reaction Sn(OH)₃-OSn(OH)₃ + CH3COOH (aq, Sn-O cleavage, SnO₂ cluster model), pathway with the entering group first bound to the metal, at 1 M etchant with 3 more explicit waters by r²SCAN-D4/SMD//B3LYP-D4 (remark: this method missed its lab check; the metal has fewer neighbors than in many solids, so may react far more easily than its film; the metal may hold too few waters; ωB97M-V's barriers on metals are below measured ones; forms with a further bridge, which can be much lower, were left out) => Gibbs energy barrier at 25 °C (largest rise from the reactants or any minimum reached first) 44.8 kJ/mol, log10 of the Eyring rate per bond in s⁻¹ (25 °C, 1 mol/L of etchant) 4.9
aqueous-phase scission of the silicon–oxygen bond in Si(OH)₃-OSi(OH)₃ (a molecular model for SiO₂) by the HF₂⁻ ion, 3 extra explicit H2O, [etchant] = 1 M, associative alternative to the lowest pathway found by LC-ωPBE-D3(BJ)/SMD//B3LYP-D4 (remark: this method missed its lab check) => Gibbs energy barrier at 25 °C (largest rise from the reactants or any minimum reached first) 48.9 kJ/mol
the aqueous cleavage of the Si-O bond of Si(OH)3-OSiH3 (a cluster model of SiO2) by HF2⁻, 3 further explicit waters, etchant at 1 mol/L, associative path by ωB97M-V/SMD//B3LYP-D4 (remark: this method missed its lab check) => Gibbs energy barrier at 25 °C (largest rise from the reactants or any minimum reached first) 44.5 kJ/mol, log10 of the Eyring rate per bond in s⁻¹ (25 °C, 1 mol/L of etchant) 5.0, log10 of the second-order Eyring rate constant per bond in L mol⁻¹ s⁻¹ (25 °C, dilute limit) 5.0
cleavage of the Si–Si bond in the Si cluster model Si(SiH₃)₂(OH)-SiH₃ by aqueous HF₂⁻, associative pathway, 4 additional explicit waters, etchant concentration 1 mol/L by r²SCAN-D4/SMD//B3LYP-D4 (remark: this method missed its lab check) => Gibbs energy barrier at 25 °C (largest rise from the reactants or any minimum reached first) 72.0 kJ/mol, log10 of the Eyring rate per bond in s⁻¹ (25 °C, 1 mol/L of etchant) 0.2
the aqueous cleavage of the Si-O bond of Si(OSiH3)F2-OSiH3 (a cluster model of SiO2) by H2PO4⁻, 3 further explicit waters, etchant at 1 mol/L, associative path by LC-ωPBE-D3(BJ)/SMD//B3LYP-D4 (remark: this method missed its lab check) => Gibbs energy barrier at 25 °C (largest rise from the reactants or any minimum reached first) 39.0 kJ/mol, log10 of the Eyring rate per bond in s⁻¹ (25 °C, 1 mol/L of etchant) 6.0
F⁻-induced Si–O bond scission in the SiO₂ model cluster Si(OH)₃-OSi(OH)₃ in water, no further explicit waters, etchant at 1 mol/L, associative path by ωB97M-V/C-PCM//B3LYP-D4 (remark: this method missed its lab check; with so few waters the separated reactants lie too high, so the etchant seems too reactive) => Gibbs energy barrier at 25 °C (largest rise from the reactants or any minimum reached first) 41.8 kJ/mol, log10 of the Eyring rate per bond in s⁻¹ (25 °C, 1 mol/L of etchant) 5.5
aqueous-phase oxidation of GeHF₂-SiH₃ (a cluster representing SiGe) at the Ge-Si bond by the HO₂⁻ ion, 1 M etchant, +3 explicit H2O, multi-step oxidation by ωB97M-V/C-PCM//B3LYP-D4 (remark: this method missed its lab check; ωB97M-V's barriers for Ge and SiGe are far above those from measured etch rates) => Gibbs energy barrier at 25 °C (largest rise from the reactants or any minimum reached first, even off the path) 57.4 kJ/mol, log10 of the Eyring rate per bond in s⁻¹ (25 °C, 1 mol/L of etchant) 2.7
the aqueous oxidation of the Ge-Si bond of Ge(OSiH3)(SiH3)2-SiH3 (a cluster model of SiGe under its native oxide) by HO2⁻, 3 further explicit waters, etchant at 1 mol/L, an alternative to the lowest path found, multistep oxidation by ωB97M-V/SMD//B3LYP-D4 (remark: this method missed its lab check; the vibrations don't confirm a saddle; ωB97M-V's barriers for Ge and SiGe are far above those from measured etch rates) => Gibbs energy barrier at 25 °C (largest rise from the reactants or any minimum reached first) 28.2 kJ/mol
Si–Si oxidation by HO₂⁻(aq) in silicon modeled as the SiF₃-SiH₃ cluster, 1 M etchant, +3 explicit H2O, multi-step oxidation by LC-ωPBE-D3(BJ)/SMD//B3LYP-D4 (remark: this method missed its lab check) => Gibbs energy barrier at 25 °C (largest rise from the reactants or any minimum reached first) 70.8 kJ/mol, log10 of the Eyring rate per bond in s⁻¹ (25 °C, 1 mol/L of etchant) 0.4
silicon–carbon bond rupture by F⁻ together with NH₄⁺ in water for the Si(OH)₃–CH₃ cluster representing a low-k organosilicate, extra explicit H2O: 3, etchant: 1 mol/L, preassociated, mechanism: associative by PBE0-D3(BJ)/SMD//B3LYP-D4 (remark: this method missed its lab check) => Gibbs energy barrier at 25 °C (largest rise from the reactants or any minimum reached first) 161.6 kJ/mol, log10 of the Eyring rate per bond in s⁻¹ (25 °C, 1 mol/L of preassociated etchant) -15.5
aqueous-phase oxidation of GeH₂(SiH₃)-SiH₃ (a model cluster for SiGe) with Cl₂ at the Ge-Si bond, one-step oxidation, [etchant] = 1 M, 3 extra explicit H2O by PBE0-D3(BJ)/SMD//B3LYP-D4 (remark: this method missed its lab check; ωB97M-V's barriers for Ge and SiGe are far above those from measured etch rates) => Gibbs energy barrier at 25 °C (largest rise from the reactants or any minimum reached first) 80.1 kJ/mol, log10 of the Eyring rate per bond in s⁻¹ (25 °C, 1 mol/L of etchant) -1.2
wet-etch step in which aqueous HF₂⁻ cleaves Ge(OH)₃-Cl at the Ge-Cl bond, associative pathway, 3 additional explicit waters, etchant concentration 1 mol/L by PBE0-D3(BJ)/SMD//B3LYP-D4 (remark: this method missed its lab check) => Gibbs energy barrier at 25 °C (largest rise from the reactants or any minimum reached first) 22.3 kJ/mol, log10 of the Eyring rate per bond in s⁻¹ (25 °C, 1 mol/L of etchant) 8.9